Calculated properties

crystal & symmetry & case & functional & distance between Na and its nearest neighbor Ga in the +1 charge state [Å] \\
\hline
cubic ordered Ga0.75Al0.25P & No. 215 & interstitial sodium (Na_i), chemically ordered alloy & HSE06 & 2.56 \\